| formula | space group | case | method | result |
|---|---|---|---|---|
| Co₂PtPdSi₂ | P-4m2, #115 | +4.5% [001] uniaxial strain | DFT-PBEsol | atomic volume 13.8 A^3/atom |
| AuZn | P6₃/mmc, #194 | - | DFT-PBEsol | density 12.05 g/cm³; mean nearest-neighbor separation 2.643 Å; unit cell dimension a 3.942 Å; lattice parameter c 5.375 Å; Zn-site bond length averaged over the 6 nearest neighbours 2.643 Å |
| GeP | - | free-standing 2D crystal, ε_biax = -0.5% in plane | DFT-PBEsol | electron affinity 4.01 eV |
| MgZn₂S₂Se | P3m1, #156 | - | DFT-PBE | computed Eg 1.70 eV |
| InGaNAs | Cm, #8 | - | DFT (LDA) | E_f -0.13 eV atom⁻¹ |
| CuBiOTe | P4/nmm | +1% biaxial strain in the (001) plane | DFT-r2SCAN | lattice strain Δd/d0 of the (001) planes -1.074 % |
| Ba₂SnZrO₆ | P4/mmm, #123 | - | SevenNet-0 (machine-learned potential) | atomic volume 15.1 A^3/atom |
| Ge₄S₅TeSe₂ | Cm, #8 | - | PET-OMat-S (machine-learned potential) | E_f -0.12 eV atom⁻¹ |